Calculated properties

RPBE run on fcc Cu Σ9 (114)[1-10] symmetrical tilt grain boundary containing P, number of solute atoms per unit GB area = 0.92 nm⁻² (remark: the same calculation in r2SCAN missed its lab check; a lower structure may exist) finished: segregation energy from its most stable site in bulk Cu (negative if bound) (most stable site) = -0.32 eV